formula, symmetry, case, functional, remark, result
SiFI adsorbed on Mo/Si-terminated tetragonal MoSi2(110), -, -, r²SCAN+rVV10//rev-vdW-DF2, "the same calculation in rev-vdW-DF2 missed its lab check; some starts fell apart, so it may be short-lived", "formation energy (against HF(g), SiH4(g), HI(g) and H2(g)) -3.19 eV"
SiCl3 adsorbed on Si-terminated Mo3Si(110) precovered with 14.8 F per nm², -, 1.35 nm² cell, rev-vdW-DF2, "this method missed its lab check on clean surfaces; the surface itself rearranges; the layer rearranges into a higher form than its reference, and a lower one may exist; the layer has a lower arrangement that the search missed; may include a further rebuilding of the surface", "formation energy (against HCl(g), SiH4(g) and H2(g)) -2.50 eV; change in adsorption energy from the clean surface (positive if weaker) 1.23 eV"
a shorted capacitor of polar (Pca21) Hf0.5Zr0.5O2 (001) between Ti-ended TiN(111) electrodes, -, "8 cation planes thick, ordered alloy, rock-salt TiN strained to fit the film, single domain, polarization counted from cubic fluorite, with Al in place of all the outermost cations and 1/2 O removed for each outermost cation at its top interface, polarized toward the top interface, planes counted from the interface that the polarization points away from", r²SCAN+rVV10, not checked against measurements; an interface reacted, mean cation Bader charge in cation plane 7 2.66 e; mean cation Bader charge in cation plane 8 1.39 e
monoclinic HfO2, P21/c, "Lu on Hf's site next to Zr on Hf's site, charge 0, spin 1/2, about C1 symmetry, nucleus: Hf with 7 O at 2.04 to 2.21 Å, 2.21 Å from the atom with the most spin", r²SCAN on HSE06 geometries, -, net spin on the atom (in its Voronoi cell) -0.012 electrons